Calculated properties

HSE06 (VASP) run on oxygen on Ir(111) at +5% strain finished: adsorption energy of atomic oxygen at 1/4 monolayer coverage = -1.38 eV, differential O adsorption energy from 1/4 to 1/2 ML = -1.26 eV, adsorption energy E_ads of the O added between 1/2 and 1 ML = -0.811 eV, work function at 1/4 ML relative to the clean surface = 0.15 eV